First-principles data

compound  space group  case  theory  volume [Å³/atom]
ordered Na0.5Li0.5CO2  P-1  -  r2SCAN+rVV10  10.2
La8 Mo1 O32 Pt1 Ta6  P1  -  r²SCAN  13.7
Nb5C4H  I4/m  -  r²SCAN  11.1
PdHfTi2S6  P312  -  r²SCAN  19.1
As1 Ga1 Ge1 O6  P42nm  -  r²SCAN  9.4
Ca7Bi4Al4O7  C2/c  -  r²SCAN  22.4
Ni1 Sb6 Ti6  P31m  without spin polarization  r²SCAN  20.7
Bi4 K1 Sb8 Sn2 Ti12  Pmm2  -  r2SCAN+rVV10  25.0
C3 Pb2 Ti4  R-3m  -  r²SCAN  15.1
TaVO2F6  Amm2  -  r2SCAN+rVV10  12.3
MgIn10Se16  P-4m2  -  r2SCAN+rVV10  26.5
Nb5C2  C2/c  -  r²SCAN  14.8
Mg12Be12Al3Si22P47  P1  -  LAK  19.1
Ti3CO3  P21/m  -  r²SCAN  10.6
Mo2 O7 P2  C2/c  -  r2SCAN+U  14.0
Mg2 O9 Ta2 Zn2  P-3c1  -  HSE  10.9